| formula | case | theory | remark | EB(Hf 4f7/2) − EB(Hf 4f7/2 of Hf bonded to 4 I in gas-phase HfI4) [eV] | initial-state contribution to the Hf 4f7/2 core-level shift relative to Hf bonded to 4 I in gas-phase HfI4 [eV] | Hf 4f7/2 final-state shift (screening part only) vs. Hf bonded to 4 I in HfI4(g) [eV] |
|---|---|---|---|---|---|---|
| hydroxylated m-HfO2(-111) with terminal and bridging OH coverages of 2.3 and 2.3 nm⁻² | Hf atom (in HfI3; bonded to 3 I, and to 3 O of the surface) of reacted HfI4 (split into HfI3 (on Hf and O) and I (on Hf)), θ = 0.76 nm⁻² | r²SCAN ΔSCF on r²SCAN+rVV10 geometries | not checked against measurements; other products may be lower; less sure for a transition metal in a compound | -1.42 | -0.70 | -0.72 |